First-principles data

HSE06 gives a NbMoSi(10-10) slab [P-62m] (11.9 Å thin film) a calculated electronic band gap of 0.00 eV.
r2SCAN+D3(BJ) gives the (10-10) surface of LiC6 [P6/mmm] (11.2 Å film) a calculated electronic band gap of 0.00 eV. As measured, bulk LiC6 (P6/mmm) has a band gap of 0 eV (a metal, no gap).